Calculated properties

parallel SnS<sub>2</sub> (top)/HfS<sub>2</sub> (bottom) bilayer along the AbC AbC → AbC BcA sliding path, anion positions in capital letters, lowest plane first, strained to remove the lattice mismatch by DFT (LDA) (remark: not checked against measurements) => peak interlayer shear stress (out of AbC AbC stacking) 479 MPa
β-Si<sub>3</sub>N<sub>4</sub>(0001) with NH<sub>2</sub> and NH coverages of 6.0 and 6.0 nm⁻², band of the antisymmetric C-H stretch of CH3 bonded to N (the higher in wavenumber of 2 such; one mode per cell) at the reacting site after the step N-H* + Hf(NEtMe)4 → N-Hf(NEtMe)3* + HNEtMe, slab model with a cell area of 1.5 nm² by DFT-PBEsol (remark: the product may have lower forms) => bond length averaged over the stretching bonds 1.106 angstrom
gas-phase reaction Sn(OtBu)2 → Sn(OH)(OtBu) + Me2C=CH2 by transition-state theory on ωB97M-V//PBE0-D3(BJ) (remark: not checked against measurements) => decadic logarithm of k∞ in s⁻¹ at a temperature of 200 °C -13.4, decadic logarithm of k∞ in s⁻¹ at a temperature of 300 °C -8.7, decadic logarithm of k∞ in s⁻¹ at a temperature of 400 °C -5.3
CHOH adsorbed on the Mo(110) surface precovered with 6.2 × 10^14 O atoms/cm², periodic surface cell of 1.12 square nanometres by r²SCAN+rVV10//rev-vdW-DF2 (remark: the same calculation in rev-vdW-DF2 missed its lab check on clean surfaces; an adsorbed state may be short-lived) => adsorption energy relative to that on the clean surface (positive = destabilized) 0.22 eV